DFT results

Task: estimate the r²SCAN result for LaGaSb2 (C2221) (element: Sb).
Answer: mean screening shift of Sb 3d5/2 0.08 eV